When La3Pd2O6 in I4/mmm, #139 is calculated with DFT-r2SCAN, the incompressibility is 139 GPa.